{"formula": "Mn2IrRhCo2Al2", "sg": "P-4m2", "case": "Ru substituting for Ir, 1 in 4", "xc": "r2SCAN", "substitution energy [eV]": 0.94}
{"formula": "beta-silver aluminium oxide", "case": "S-on-O substitution (3-fold site), site fraction 1/16", "xc": "LDA", "remark": "doubtful: it includes the strain energy of another functional's geometry", "substitution energy [eV]": 2.81}
{"formula": "TaRu₂In", "sg": "P4/mmm", "case": "Cd-on-In substitution, site fraction 1/8", "xc": "PET-OMAD-S (machine-learned potential)", "substitution energy [eV]": 0.34}
{"formula": "Ni₂Au₂In", "sg": "C2/c", "case": "Sn-on-In substitution, site fraction 1/6", "xc": "PBEsol", "substitution energy [eV]": -0.13}
{"formula": "CaYAgS₃", "sg": "C2/m", "case": "Cl-on-S substitution (next to 4 Ag and 2 Y), site fraction 1/18", "xc": "HSE06", "remark": "doubtful: it includes the strain energy of another functional's geometry", "substitution energy [eV]": 0.80}
{"formula": "W3Mo5", "sg": "P4mm", "case": "Fe substituting for Mo (site 2 of 4), 1 in 20", "xc": "r2SCAN", "substitution energy [eV]": 0.73}
{"formula": "Ti₂ZrMoSe₈", "case": "Sb-on-Se substitution (next to 1 Mo and 2 Ti) in a sheet, site fraction 1/16", "xc": "optPBE-vdW", "remark": "doubtful: it includes the strain energy of another functional's geometry", "substitution energy [eV]": 1.38}
{"formula": "chalcopyrite zinc silicon diarsenide", "case": "Sb-on-As substitution, site fraction 1/16", "xc": "PBEsol", "substitution energy [eV]": 0.67}
{"formula": "CuHgF₅", "sg": "C2/m", "case": "Ag-on-Hg substitution, site fraction 1/4", "xc": "HSE06", "substitution energy [eV]": 1.07}
{"formula": "orthorhombic Sb2Se3", "sg": "Pnma", "case": "Cl substituting for Se (3-fold site), 1 in 24", "xc": "LDA", "remark": "doubtful: it includes the strain energy of another functional's geometry", "substitution energy [eV]": -0.56}
{"formula": "ordered chalcopyrite zinc tin diphosphide", "case": "Zr-on-Zn substitution, site fraction 1/10", "xc": "BEEF-vdW", "remark": "doubtful: it includes the strain energy of another functional's geometry", "substitution energy [eV]": 0.73}
{"formula": "Zr₃Se₂Te₄", "sg": "P3̄m1", "case": "Bi-on-Se substitution, site fraction 1/8", "xc": "MACE-MPA-0 (machine-learned potential)", "remark": "doubtful: it includes the strain energy of another functional's geometry", "substitution energy [eV]": 2.19}